crystal	symmetry	method	result
RuPtCuSi	F-43m	r2SCAN	N(EF) with SOC 0.33 per eV per atom; cohesive energy with SOC 5.31 eV/atom
Ti4Sn2N	Pbam	r2SCAN	N(EF) with SOC 0.84 per eV per atom
ZrTaMn	Imma	r2SCAN	N(EF) with SOC 0.61 per eV per atom; cohesive energy with SOC 5.50 eV/atom
Tl4AgNp3O12	Im-3m	r2SCAN	N(EF) with SOC 0.70 per eV per atom
Sc3MgHf2	P4/mmm	r2SCAN	N(EF) with SOC 0.99 per eV per atom; cohesive energy with SOC 4.28 eV/atom
CoU2S5	C2/c	r2SCAN	N(EF) with SOC 0.25 per eV per atom
HfTiAs2Te2	Imm2	r2SCAN	N(EF) with SOC 0.11 per eV per atom
Co8Pt	I4/mmm	r2SCAN	N(EF) with SOC 0.73 per eV per atom; cohesive energy with SOC 4.70 eV/atom
CaIr2In3	Cmcm	r2SCAN	N(EF) with SOC 0.54 per eV per atom
hexagonal Laves phase TaV2	-	r2SCAN	N(EF) with SOC 0.78 per eV per atom; cohesive energy with SOC 5.73 eV/atom
ZrAu3Zn2	P-3m1	r2SCAN	N(EF) with SOC 0.37 per eV per atom
Ca3Au3Zn8	Immm	r2SCAN	N(EF) with SOC 0.41 per eV per atom